First-principles data

Sr4PbCl10 (space group I4/m)
functional: r2SCAN+rVV10 shifted to the HSE06 gap
onset of direct absorption at 1 per μm: 5.86 eV
calculated onset above band gap: 0.14 eV
onset of direct absorption at 10 per μm: 5.89 eV
direct absorption at 589 nm: 0.00 per μm
efficiency of an ideal solar cell 0.5 μm thick by direct absorption: 0.0 %

Sr2PtAu (space group P4/mmm)
functional: DFT (r2SCAN)
colour CIELAB (L*): 76
colour CIELAB (a*): 1
colour CIELAB (b*): 4
colour CIELAB (C*): 4

Rb<sub>3</sub>CuPd<sub>2</sub>F<sub>9</sub> (space group C2/m)
functional: DFT (r2SCAN)
electron density of states mass: 3.8 m_e
effective density of conduction states at 300 K: 1.9e+20 per cm³
distance to the next conduction band of its spin: 0.30 eV
hole mass: 1.4 m_e
hole density of states mass: 2.2 m_e
effective density of valence states at 300 K: 8.2e+19 per cm³

Cr2NiRh5 (space group I4/mmm)
functional: DFT (r2SCAN)
log moment slope with log volume: 2.18
hydrostatic bulk modulus: 209 GPa